Crystal  Space group  Case  Functional  Remark  Result
CaF2  Fm-3m  Ru interstitial  G₀W₀@r²SCAN + r²SCAN relaxation energies  a lower state may be missing; less sure for a partly filled d or f shell; a charge may not be stable; an unsure finite-size correction; the host's gap may be too narrow; not converged with the cell's size; not checked against measurements  trap level Et − Ev (-3/-4) 11.05 eV
interstitial O in amorphous In2O3  -  at a site where it rests at charge 0 as a peroxide ion, with O bonded to In at 2.21 Å, In at 2.45 Å, In at 2.57 Å, and O bonded to In at 2.18 Å, In at 2.23 Å  DFT-HSE06  a learned potential made the glass; not checked against measurements, and a related check on crystals missed; one site in one model  trap level Et − Ev (0/-2) 1.60 eV
ordered In0.125Al0.875N  Cm  Cr interstitial, an ordered alloy  DD-RSH-CAM  a lower state may be missing; less sure for a partly filled d or f shell; this method missed its lab check  trap level Et − Ev (+3/+2) 2.12 eV; trap depth Ec − Et (+3/+2) 3.11 eV; trap level Et − Ev (+2/+1) 3.47 eV; trap depth Ec − Et (+2/+1) 1.76 eV
wurtzite AlN  P63mc  Zn on Al's site next to interstitial H, in its lowest form at each charge  DD-r²SCAN  not checked against measurements  trap level Et − Ev (+1/0) 0.53 eV; pressure derivative of the (+1/0) level position above the valence-band maximum -4 meV/GPa; pressure coefficient of the (+1/0) transition level relative to the conduction band, as depth below the CBM 48 meV/GPa